Within HSE06, triclinic Rb2PdAu2(CN)4 (P-1) is found to have a volume of 25.6 Å³ per atom.
Within r²SCAN, orthorhombic KNp2O7 (Cmcm) is found to have a volume of 14.7 Å³ per atom.